Calculated properties

Ga5Al3 (C2/m) / DFT-r2SCAN / ε″ (interband, 3 eV): 4.0 / ε″ (interband, 5 eV): 0.81
TiRh4Ga3 (P4/mmm) / DFT-r2SCAN / ε″ (interband, 3 eV): 20 / ε″ (interband, 5 eV): 9.3
monoclinic Ca2PtSn2 (C2/m) / DFT-r2SCAN / ε″ (interband, 3 eV): 11 / ε″ (interband, 5 eV): 7.0
trigonal Zr2Te2Se (P-3m1) / r2SCAN+rVV10 / ε″ (interband, 0.5 eV): 39 / ε″ (interband, 0.75 eV): 9.0 / ε″ (interband, 1 eV): 4.0 / ε″ (interband, 1.25 eV): 4.5 / ε″ (interband, 1.5 eV): 7.8 / ε″ (interband, 2 eV): 19